## rhombohedral Li8OF3 in R-3m, wavelength: 633, thickness: 10
PBE, from the optical spectrum results
plasma energy of the free electrons: 3.77 eV

## CsCl-type PdIn
r2SCAN, from the optical spectrum results
plasma energy of the free electrons: 8.00 eV

## trigonal YSiBr in P-3m1, wavelength: 633, thickness: 10
PBE, from the optical spectrum results
plasma energy of the free electrons: 3.76 eV

## tetragonal LaRu2Si2 in I4/mmm, wavelength: 633, thickness: 10
r2SCAN, from the optical spectrum results
plasma energy of the free electrons: 4.18 eV